{"compound": "Pd₃AgCu₂", "space_group": "P3̄m1", "method": "PET-OMat-S (machine-learned potential)", "B_0 [GPa]": 139}